First-principles data

- Rh in Fm-3m, kink in the B step (close-packed, with a triangular microfacet) on the (111) surface, unreconstructed, from the vicinal (9 11 5) surface with kinks 6.7 Å apart and terraces 7.7 Å wide: RPBE on rescaled PBEsol geometries (remark: the same calculation in r2SCAN+rVV10 missed its lab check) kink formation energy 238 meV, mean distance between thermal kinks (estimated at 25 °C for independent kinks) 1400 nm, mean distance between thermal kinks (estimated at 200 °C for independent kinks) 46 nm, mean distance between thermal kinks (estimated at 400 °C for independent kinks) 8.4 nm
- Cu in Fm-3m, kink in the step along [011] on the (100) surface, unreconstructed, from the vicinal (11 -2 1) surface with kinks 7.6 Å apart and terraces 9.3 Å wide: r²SCAN+rVV10 on rescaled PBEsol geometries (remark: this method missed its lab check; not converged with the slab's thickness or the k-mesh) kink formation energy 135 meV, mean distance between thermal kinks (estimated at 25 °C for independent kinks) 24 nm, mean distance between thermal kinks (estimated at 200 °C for independent kinks) 3.7 nm, mean distance between thermal kinks (estimated at 400 °C for independent kinks) 1.5 nm